First-principles data

Crystal  Space group  Method  Result
Ta3MoZn2C2  P3m1  DFT-PBEsol  lowest optical phonon at the zone centre (negative if imaginary) 57.66 cm⁻¹; resistivity from phonons at 300 K (in the basal plane) 33.11 μΩ cm; resistivity from phonons at 300 K (along c) 62.12 μΩ cm; electron-phonon coupling constant λ 0.286; electrons' mean free path at 300 K 7.701 nm
BaMg2AgSi  I4mm  SOGGA  volume 24.2 Å³/atom
ZrTiPd2Cu2Al2  P-4m2  SCAN  formation energy -0.70 eV/atom
In3Sn2  P-3m1  HSE03  bulk modulus 39 GPa